First-principles data

With DFT-r2SCAN, we obtain for a (103)-oriented surface of Rh2InGa intermetallic [P4/mmm, tetragonal] a work function of 4.6 eV.